Simulation summary

ZrTi3Si8 (space group Amm2), neutral Si vacancy (next to 2 Si, 4 Ti and 2 Zr), 36-atom cell, from the pure elements
functional: PET-OMat-S (machine-learned potential)
defect formation enthalpy ΔHf: 1.04 eV

Ge1 Si1 (space group Cm, No. 8), neutral silicon vacancy (site 6 of 6), 36-atom supercell, Ge-rich conditions
functional: LDA
defect formation enthalpy ΔHf: 3.43 eV

GaAlN2 (space group P3m1), neutral Ga vacancy, 36-atom cell, from the pure elements
functional: PBE+D3(BJ)
remark: doubtful: it includes the strain energy of another functional's geometry
defect formation enthalpy ΔHf: 7.63 eV

defect chalcopyrite HgIn2Te4 (space group I-4, No. 82), neutral indium vacancy (site 1 of 2), 35-atom cell, chemical potentials of the pure elements
functional: PET-OMat-S+D3(BJ) (machine-learned potential)
defect formation enthalpy ΔHf: 2.42 eV

Ag2 Al1 Cu2 (space group I4mm, No. 107), neutral copper vacancy (8-fold site), 25-atom cell, chemical potentials of the pure elements
functional: PET-MAD-S 1.6 (machine-learned potential)
defect formation enthalpy ΔHf: 0.47 eV

Al1 Ga1 In2 O6 (space group P-6m2, No. 187), neutral aluminum antisite on the indium site, 30-atom cell, chemical potentials of the pure elements
functional: PBE
defect formation enthalpy ΔHf: -2.94 eV

WSTe (space group P-6m2), neutral S vacancy, 24-atom cell, from the pure elements
functional: LDA
remark: doubtful: it includes the strain energy of another functional's geometry
defect formation enthalpy ΔHf: 4.14 eV

Hg2 Te3 Zn1 (space group C2, No. 5), neutral mercury vacancy, biaxially strained by -2% in the (100) plane (ordered-cell indices), supercell of 24 atoms, chemical potentials of the pure elements
functional: PET-MAD-S 1.6 (machine-learned potential)
defect formation enthalpy ΔHf: 0.87 eV

HZO (HfZrO4) (space group P21/m, No. 11), neutral oxygen vacancy (site 2 of 4), 24-atom cell, chemical potentials of the pure elements
functional: PBE
defect formation enthalpy ΔHf: 6.02 eV

ZrTiO4 (space group I41/a), neutral O interstitial, 24-atom cell, from the pure elements
functional: MACE-MPA-0+D3(BJ) (machine-learned potential)
defect formation enthalpy ΔHf: 1.60 eV

Ba2 O6 Sc1 Ta1 (space group P4/mmm, No. 123), neutral scandium antisite on the barium site, 30-atom cell, chemical potentials of the pure elements
functional: SevenNet-l3i5 (machine-learned potential)
defect formation enthalpy ΔHf: 0.15 eV

As1 Ni1 Se1 (space group P213, No. 198), neutral nickel antisite on the arsenic site, 24-atom cell, chemical potentials of the pure elements
functional: PBE
defect formation enthalpy ΔHf: 1.60 eV

Cd1 Mg1 O4 Zn2 (space group P3m1, No. 156), neutral magnesium vacancy, 32-atom cell, chemical potentials of the pure elements
functional: PBE+D2
remark: doubtful: it includes the strain energy of another functional's geometry
defect formation enthalpy ΔHf: 8.30 eV

antimony triiodide (SbI3) (space group P-31m, No. 162), neutral lithium interstitial defect, 24-atom supercell, I-rich conditions
functional: revPBE+D3(BJ)
defect formation enthalpy ΔHf: -1.22 eV

Mo1 Se2 Te2 W1 (space group P3m1, No. 156), neutral molybdenum vacancy (next to 6 Se), 36-atom cell, chemical potentials of the pure elements
functional: PBEsol
remark: doubtful: it includes the strain energy of another functional's geometry
defect formation enthalpy ΔHf: 5.02 eV

Al3PAs2 (space group I-4m2), neutral Al-on-As antisite, 30-atom cell, from the pure elements
functional: MS2
remark: doubtful: it includes the strain energy of another functional's geometry
defect formation enthalpy ΔHf: 4.01 eV

Pd2 Si4 Ti1 Zr1 (space group Pm, No. 6), neutral silicon vacancy (site 2 of 4), 32-atom cell, chemical potentials of the pure elements
functional: r2SCAN
remark: doubtful: it includes the strain energy of another functional's geometry
defect formation enthalpy ΔHf: 0.57 eV

Ga3Al3PSb5 (space group P3m1), neutral Al vacancy (site 1 of 3), 36-atom cell, from the pure elements
functional: LDA
defect formation enthalpy ΔHf: 3.06 eV

lead titanate (PbTiO3) (space group P4mm, No. 99), neutral hydrogen interstitial defect, 30-atom cell, chemical potentials of the pure elements
functional: r2SCAN
remark: doubtful: it includes the strain energy of another functional's geometry
defect formation enthalpy ΔHf: 1.57 eV

Al2 As2 Ga1 P1 (space group P3m1, No. 156), neutral phosphorus interstitial, 24-atom cell, chemical potentials of the pure elements
functional: PBEsol
defect formation enthalpy ΔHf: 2.88 eV

W3MoS4Te4 (space group Pm), neutral S vacancy (site 1 of 4), 24-atom cell, from the pure elements
functional: PET-OMAD-S (machine-learned potential)
remark: doubtful: it includes the strain energy of another functional's geometry
defect formation enthalpy ΔHf: 2.29 eV

Mo2 S3 Se1 (space group Pm, No. 6), neutral selenium vacancy, 36-atom cell, chemical potentials of the pure elements
functional: r²SCAN+D3(BJ)
defect formation enthalpy ΔHf: 2.75 eV

SnSi4C3Ge2 (space group Cm), neutral Ge interstitial, 30-atom cell, from the pure elements
functional: AM05
remark: doubtful: it includes the strain energy of another functional's geometry
defect formation enthalpy ΔHf: 1.38 eV

MgCdTe2 (space group R3m), neutral Cd-on-Te antisite (next to 3 Cd and 1 Mg), under -2% of biaxial strain in the (0001) plane ({111} on the underlying cubic axes), 28-atom cell, from the pure elements
functional: AM05
remark: doubtful: it includes the strain energy of another functional's geometry
defect formation enthalpy ΔHf: 3.37 eV

Bi2 Ge1 Sb2 Te7 (space group P3m1, No. 156), neutral tellurium antisite on the bismuth site (site 2 of 2), 36-atom cell, chemical potentials of the pure elements
functional: LDA
defect formation enthalpy ΔHf: 1.14 eV

Cd2AsP3 (space group C2), neutral Cd vacancy, 24-atom cell, from the pure elements
functional: vdW-DF-C09
remark: doubtful: it includes the strain energy of another functional's geometry
defect formation enthalpy ΔHf: 2.35 eV

diamond cubic Si (space group Fd-3m), neutral Li interstitial, 32-atom cell, from the pure elements
functional: MACE-MPA-0 (machine-learned potential)
defect formation enthalpy ΔHf: 0.32 eV

rock-salt hafnium nitride (space group Fm-3m, No. 225), neutral nitrogen interstitial, 32-atom supercell, N-rich conditions
functional: PBE
remark: doubtful
defect formation enthalpy ΔHf: 3.10 eV

C4 Si1 (space group R-3m, No. 166), neutral carbon vacancy (site 4 of 4), 70-atom supercell, C-rich conditions
functional: r2SCAN
defect formation enthalpy ΔHf: 4.02 eV

Ge2 Si1 (space group I-4m2, No. 119), neutral silicon vacancy, 30-atom supercell, Si-rich conditions
functional: PBE
defect formation enthalpy ΔHf: 2.58 eV

HfZrTi2O8 (space group Pmm2), neutral O interstitial, 48-atom cell, from the pure elements
functional: MACE-MPA-0 (machine-learned potential)
defect formation enthalpy ΔHf: 0.61 eV

ZrTi2N3 (space group P-3m1), neutral Zr-on-Ti antisite, 24-atom cell, from the pure elements
functional: PET-OMat-S (machine-learned potential)
defect formation enthalpy ΔHf: 0.15 eV